First-principles data

[r²SCAN+rVV10] NaNi₂P₂ (space group No. 123): formation enthalpy = -0.48 eV/atom